Computed values

Crystal, Space group, Case, Method, Remark, Maximum PF/τ at 300 K [×10¹⁰ W/(m K² s)], Maximum PF/τ at 600 K [×10¹⁰ W/(m K² s)], Maximum PF/τ at 900 K [×10¹⁰ W/(m K² s)]
SrLaAuTe2Se, Cmcm, electrons, r2SCAN with spin–orbit coupling, "The undoped crystal's own electrons and holes change the coefficient by 10 μV/K or more up to 10¹⁸ per cm³ at 900 K, and the second set's often at heavier doping and lower temperature too. Those values hang on the gap, and on giving electrons and holes the same relaxation time. r2SCAN usually makes a gap too narrow. HSE06 gives these bands a gap of 1.34 eV", 6.1, 16, 27
Rb2LiDyBr6, Fm-3m, holes, r2SCAN with spin–orbit coupling, -, 19, 36, 43